DFT results

With learned potential, on a structure that it relaxed and DFT didn't, we obtain for a (100) slab of orthorhombic Fe2Mo3O12 (slab: large) an adsorption energy of OH by a learned potential, on a structure that it relaxed and DFT didn't of 2.15 eV.